sodium promethium bismuth sulfide (Na<sub>2</sub>PmBiS<sub>4</sub>) (P2/m)
functional: DFT (r2SCAN)
electron effective mass along the b axis: 0.21 m₀
electron effective mass at 4° from the a axis: 0.68 m₀
electron m* at 4° relative to the a–b plane normal: 1.1 m₀

ordered In<sub>0.25</sub>Ga<sub>0.25</sub>Al<sub>0.5</sub>Br<sub>2</sub> (P-3m1)
functional: r²SCAN+rVV10
electron effective mass in the ab plane: 0.36 m₀
electron m* (∥ c): 8.9 m₀

SnCl4·3H2O (P21/c)
functional: r²SCAN+rVV10
electron effective mass along the b axis: 0.77 m₀
effective mass of electrons at an angle of 10° to [10−1]: 1.0 m₀
effective mass of electrons at an angle of 24° to [101]: 1.2 m₀

calcium platinum rhodium oxide (Ca<sub>2</sub>PtRhO<sub>6</sub>) (C2/m)
functional: DFT (r2SCAN)
electron effective mass along the b axis: 7.4 m₀
electron m* (∥ c): 16 m₀
a-axis electron effective mass: 48 m₀

Na5CaTaP4 (Cc)
functional: DFT (r2SCAN)
effective mass of electrons at an angle of 8° to [101]: 0.54 m₀
electron effective mass along the b axis: 0.96 m₀
effective mass of electrons at an angle of 6° to [10−1]: 1.4 m₀

H<sub>3</sub>OAsF<sub>6</sub> (P-1)
functional: r²SCAN+rVV10
effective mass of electrons at an angle of 5° to [11−1]: 0.75 m₀
effective mass of electrons at an angle of 13° to [111]: 0.79 m₀
effective mass of electrons at an angle of 10° to [1−10]: 0.84 m₀

Sr2InSbO6 (C2/m)
functional: DFT (r2SCAN)
electron effective mass along the b axis: 0.32 m₀
effective mass of electrons at an angle of 13° to the normal of the (100) plane: 0.36 m₀
effective electron mass at 13° to the c direction: 0.38 m₀

Sr2PoBr2 (P-3m1)
functional: r²SCAN+rVV10
electron effective mass in the ab plane: 0.35 m₀
electron m* (∥ c): 0.42 m₀

cobalt palladium fluoride (CoPdF<sub>6</sub>) (R-3)
functional: r²SCAN+U
electron effective mass in the ab plane: 5.3 m₀
electron m* (∥ c): 2.5 m₀

AgKSO<sub>4</sub> (P6<sub>3</sub>)
functional: DFT (r2SCAN)
electron effective mass in the ab plane: 0.56 m₀
electron m* (∥ c): 0.75 m₀

Pb4(BO3)2(SO4) (P21/c)
functional: DFT (r2SCAN)
electron m* at 4° relative to the a–b plane normal: 0.52 m₀
electron effective mass at 4° from the a axis: 0.74 m₀
electron effective mass along the b axis: 2.1 m₀

Ba3YScS6 (R-3c)
functional: r²SCAN+rVV10
electron effective mass in the ab plane: 7.0 m₀
electron m* (∥ c): 0.41 m₀